Calculated properties

crystal; symmetry; system; method; result
beta-GaSe; P63/mmc; Sn substituting for Ga, 1 in 16; PBE+D3(BJ); calculated gap between the highest occupied and lowest unoccupied levels 0.000 eV
Ge₃Se₈Sn; P-4; Bi_Ge center (site 1 of 2), 1 out of 6; DFT (PBEsol); calculated gap between the highest occupied and lowest unoccupied levels 0.000 eV
Si4Ge3Sn; R3m; Mg substituting for Sn, 1 in 4; DFT-LDA; calculated gap between the highest occupied and lowest unoccupied levels 0.000 eV
AlCuTi; P3m1; Zn_Cu center, x_Zn = 25%; LDA (VWN); calculated gap between the highest occupied and lowest unoccupied levels 0.000 eV
Bi₂NiPdY₂; R3m; Au_Ni center, 1 out of 4; DFT (r2SCAN); calculated gap between the highest occupied and lowest unoccupied levels 0.000 eV
P₂S₃Y₄; P-6m2; F_S center, 1 out of 9; DFT (PBE); calculated gap between the highest occupied and lowest unoccupied levels 0.000 eV
FeSi-type CoGe; -; Pd_Co center, 1 out of 16; DFT (PBE); calculated gap between the highest occupied and lowest unoccupied levels 0.000 eV
AuAgTe4; P2/c; neutral Ag-on-Au antisite, 24-atom cell; DFT (r2SCAN); calculated gap between the highest occupied and lowest unoccupied levels 0.000 eV
Ge₄Si₃Sn₃; Cm; -; DFT-LDA; calculated gap between the highest occupied and lowest unoccupied levels 0.033 eV
CGa₂S; R3m; v_Ga⁰ center (3-fold site), 28-site supercell; rVV10; calculated gap between the highest occupied and lowest unoccupied levels 0.000 eV
Mo₂S₂SeTe; P3m1; Se_Mo⁰ center (next to 3 S and 3 Te), 24-site supercell; rVV10; calculated gap between the highest occupied and lowest unoccupied levels 0.000 eV
TiSe2; -; sheet; DFT (PBE); calculated gap between the highest occupied and lowest unoccupied levels 0.000 eV
HgLiP; R3m; In_Hg center, +3% biaxial strain in the (111) plane, 1/8 doping; DFT (PBE); calculated gap between the highest occupied and lowest unoccupied levels 0.000 eV
AlGa₃N₄; Cm; v_Ga⁰ center (site 2 of 3), 32-site supercell; hybrid DFT (HSE06); "calculated gap between the highest occupied and lowest unoccupied levels 1.269 eV; total magnetic moment per cell 3 μ_B; max. atomic spin moment ms 0.587 μ_B"
Sb4SSe5; -; neutral Se vacancy (site 1 of 3) in a sheet, 20-atom cell; hybrid DFT (HSE06); "calculated gap between the highest occupied and lowest unoccupied levels 0.072 eV; total magnetic moment per cell 0.000 μ_B; max. atomic spin moment ms 0.000 μ_B"
AsIn₂P; P-4m2; Pb_In center, x_Pb = 6.25%; DFT (PBEsol); calculated gap between the highest occupied and lowest unoccupied levels 0.000 eV